With PBE, we obtain for ordered Sn₀.₁Ge₀.₂Si₀.₇ (R3m, No. 160) an atomic volume of 22.4 Å3/atom.
Calculations on InYAg₂Te₄ (I-4, No. 82) with SevenNet-l3i5 (machine-learned potential) yield a ΔHf of -0.53 eV atom⁻¹.